Q: What does DFT-r2SCAN give for an aluminum substitutional on silicon (Al_Si) in Ba2Ga3Si [Fmmm] (site fraction 1/4)?
A: The electronic density of states near the Fermi level (within about 0.4 eV) is 0.461 states/eV per atom.